B2 PdIn ((111) plane strained biaxially by +1.5%) was studied in HSE, where its theoretical band gap equals 0.00 eV. Experimentally, unstrained PdIn (B2, Pm-3m) has a band gap of 0 eV (a metal, no gap).

Al4Ni3Ag [P-4m2] was studied in EAM (force field) (remark: without LO-TO splitting), where its top optical phonon equals 297 cm-1.

Pt2NiSi3 [R3m, No. 160] ((11-20) plane strained biaxially by -3%) was studied in revTPSS, where its density of states within about 0.2 eV of the Fermi level equals 0.434 states/eV per atom.

Within r²SCAN, ordered Y2Hf1.5Zr1.5O9 [Cm, No. 8] (remark: doubtful) is found to have a mean electron mass of 0.98 m_e.

Within HSE, CuZn2AlTe4 [Ama2, No. 40] is found to have a volume of 28.3 Å³/atom.

Mn2PtAl3 [Pmmm, No. 47] (up-up-down-down antiferromagnetic order) was studied in DFT-LDA, where its net moment equals 0.00 μB/atom.

C5H8Te3 [C2/c] was studied in rVV10, where its volume equals 15.0 Å³/atom.

Cs2KTbCl6 [Fm-3m, No. 225] was studied in GGA-PBEsol, where its net moment equals 0.60 μB/atom.

GeSbF5 [P1, No. 1] was studied in OFR2, where its theoretical band gap equals 4.34 eV.

Within SevenNet-0 (machine-learned potential), ScZn3AlO6 [R3m, No. 160] is found to have a bulk modulus of 153 GPa.

Ir2Rh3Ag [P3m1, No. 156] (+1.5% [0001] uniaxial strain) was studied in GGA-PBEsol, where its theoretical band gap equals 0.00 eV.

Within PET-OMat-S (machine-learned potential), ordered Mg0.2Zn0.4Hg0.4Te [Imm2, No. 44] is found to have a volume of 33.3 Å³/atom.